Simulation summary

crystal	symmetry	system	functional	remark	near-Fermi-level density of states (DOS, window half-width ≈ 0.2 eV) [states/eV per atom]
HfPd2CoSi4	Pm	-	DFT (PBEsol)	-	0.363
Nb2PtNi	P21/m	on the lattice of Hf2PtNi	mBEEF	-	1.074
Pt-Cu-Al compound PtCu3Al6	#156	-	AM05	-	0.284
indium aluminum oxide InAlO3	#221	-	r2SCAN meta-GGA	doubtful	0.223
GeSi6C3	#160	at 4.5 GPa	vdW-DF	-	0.300
Mg-Zr-Ag compound Mg4ZrAg5	#123	-1% biaxial strain in the (110) plane	vdW-DF3-opt1	-	0.481
Ca-Mg-Ir compound CaMg2Ir	#63	+1% biaxial strain in the (001) plane, other dimensions held	SCAN+rVV10	-	0.398
CuAsSe4	#12	+3.6% shear strain between [100] and [010]	BEEF-vdW	-	0.528